Simulation summary

At the PBE level, α-Sn (Fd-3m) shows a lattice constant a of 6.653 Å, a density of 5.354 g/cm³ and a mean distance to the nearest neighbour of 2.881 Å. Experiment gives Sn (Fd-3m) a = 6.489 Å (α) and a density of 5.8 g/cm³ (α, 293 K).

At the EAM (force field) level, monoclinic Fe$_{9}$CoPt$_{2}$ (#10) (+2.4% shear, axes [001] and [010]) shows an energy relative to the unstrained cell of 2.169 meV/atom and a shear stress of 2.511 GPa.

At the HSE06@PBE level, HfSnGe2O8 (Cmm2) (+0.75% biaxial strain in the (001) plane) shows a calculated band gap of 3.52 eV.

At the PBEsol level, orthorhombic Mn$_{5}$FeSi$_{2}$ (#38) (remark: doubtful: it relaxed to a cell whose proportions differ from the given one's by over 8%) shows a net magnetic moment of 1.08 μB/atom.

According to PBEsol, Ga3PAs2 (Pmm2) (+1% biaxial strain in the (100) plane) has a lattice constant a of 3.933 Å, a lattice constant b of 11.97 Å, a lattice constant c of 5.625 Å, a density of 4.890 g/cm³, a mean distance to the nearest neighbour of 2.409 Å and a shortest distance from P to its first shell of neighbours of 2.382 Å.

According to r2SCAN+D3(BJ), monoclinic BiSbSeTe$_{2}$ (#8) has a lattice constant a of 20.66 Å, a lattice constant b of 4.256 Å, a lattice constant c of 7.365 Å, a density of 6.879 g/cm³, a mean distance to the nearest neighbour of 2.921 Å and a β of the conventional cell of 97.62 °.

At the MACE-MPA-0 (machine-learned potential) level, chalcopyrite lithium indium diselenide shows a formation energy of -0.89 eV/atom.

According to r2SCAN, monoclinic palladium diphosphide (#15) (remark: doubtful) has a calculated band gap of 0.62 eV. In experiments on PdP2 (C2/c), the band gap is 0.65 eV.

According to r2SCAN, orthorhombic Ti$_{2}$SnSiO$_{8}$ (#47) has a longest distance from O to its first shell of neighbours of 2.080 Å.

According to PBE0, rhombohedral Sc$_{3}$GaO$_{6}$ (#146) (P = 4 GPa) has a calculated smallest direct gap of 7.285 eV.

At the LDA level, C54-titanium disilicide (uniaxial [100] strain of +2.4%, laterally clamped) shows a density of states within about 0.2 eV of the Fermi level of 0.357 states/eV per atom, an energy relative to the unstrained cell of 7.372 meV/atom and a uniaxial stress, positive in tension of 7.640 GPa.

According to EAM (force field), CoNiAl4 (R-3m) has an elastic constant C11 of 103.2 GPa, an elastic constant C12 of 91.81 GPa, an elastic constant C13 of 100.9 GPa, an elastic constant C33 of 99.03 GPa and an elastic constant C44 of 13.91 GPa.